Calculated properties

triclinic PbSnTe2 (lead tin telluride) [P-1, no. 2], neutral tin-on-lead antisite defect (Sn_Pb), 32 atoms per supercell | GGA-PBE | mean outward shift of the defect site's first shell of neighbours -0.049 Å | largest shift of a host atom 0.070 Å
monoclinic LuNbO4 (lutetium niobium oxide) [P2/c, no. 13] | SevenNet-l3i5 (machine-learned potential) | volume 12.0 Å³ per atom
antifluorite Mg2Si (110), 11.2 Å thick | SCAN | ionization potential 4.09 eV
Sn4Se3S5 [Cm], sheet, 1 layer | HSE06@PBE (remark: doubtful) | ionization potential 6.77 eV
AlBN2 [P-4m2], In substituting for Al, 1 in 8 | GGA-PBEsol | substitution energy 4.54 eV
trigonal Cu2InAlO4 (copper indium aluminum oxide) [P-3m1, no. 164], (10-10) slab, 8.0 Å thick | GGA-PBEsol | ionization potential 4.92 eV
tetragonal Mo2Co2Ni intermetallic [I4/mmm, no. 139], (110) slab, 3.7 Å thick | PET-OMat-S (machine-learned potential) | surface energy 2.43 J/m²
lautite (AsCuS) [Pnma, no. 62], (010) slab, 7.5 Å thick | GGA-PBEsol | work function 5.07 eV
low cristobalite (O2Si), (001) slab, 7.1 Å thick | HSEsol | ionization potential 9.39 eV [experiment: O2Si (amorphous): ionisation energy 9.4 eV]
Al6Te3SeS2, sheet | r²SCAN | mean distance to the nearest neighbour 2.502 Å | height between the outermost atoms 4.998 Å | lattice constant a 6.696 Å | mean distance from Se to its 3 nearest neighbours 2.523 Å | mean distance from S to its 3 nearest neighbours 2.386 Å
rhombohedral YSc4N5 (yttrium scandium nitride) [R-3m, no. 166] | GGA-PBEsol | lattice constant a 3.215 Å | lattice constant c 39.38 Å
monoclinic Mo2SSe2Te5W2 [Cm, no. 8] | PBEsol0 | calculated widest gap near the Fermi level 1.827 eV | calculated gap between filled and empty levels 1.827 eV